Simulation summary

Calculations on Pt4CoCuAl6 (I4/mmm) (-0.5% biaxial strain in the (001) plane) with r2SCAN meta-GGA yield a strain along the (001) plane normal of 0.777 %.